Computed values

Rb5CuBi2 (R-3m) was studied in r²SCAN, where its K0 equals 14 GPa.
Within GGA-PBEsol, Mn3Fe2Ge3 (Fmmm) is found to have a K0 of 227 GPa.
monoclinic Ti4Mo3 (C2/m, #12) was studied in GGA-PBEsol, where its K0 equals 171 GPa.
rhombohedral Mo2V3Co (R-3m, #166) was studied in GGA-PBEsol, where its K0 equals 242 GPa.